compound  case  method  remark  (+2/+1) defect level above the top of the valence band [eV]  (+2/+1) defect level below the bottom of the conduction band [eV]
ferroelectric orthorhombic HfO2  La–Sc complex (La_Hf–Sc_Hf)  HSE06  the host may rearrange around La_Hf–Sc_Hf(+2); the host may rearrange around La_Hf–Sc_Hf(+1)  0.41  5.67